Simulation summary

Within HSEsol, Mg2Zn2TeSe3 (space group Fmm2, no. 42) is found to have a calculated band gap Eg of 2.5 eV.
Within HSE06, BaAg2S2 (space group P-3m1) is found to have a calculated band gap Eg of 2.0 eV.
Within HSE06, ZrSeS2 (space group P21/m, no. 11) is found to have a calculated band gap Eg of 1.7 eV.
Cs2CdICl3 (space group P21/m, no. 11) was studied in r²SCAN+rVV10, where its calculated band gap Eg equals 4.1 eV.
LiHfIrSn (space group P4mm) was studied in r²SCAN, where its calculated band gap Eg equals 0.0 eV.
Within HSEsol, MgInCl3 (space group P63/mmc) is found to have a calculated band gap Eg of 4.5 eV.
Within r²SCAN+rVV10, PtPoO4 (space group P2/c, no. 13) is found to have a calculated band gap Eg of 0.4 eV.
Within HSE06, Na2CuTe2 (space group Cmce, no. 64) is found to have a calculated band gap Eg of 1.4 eV.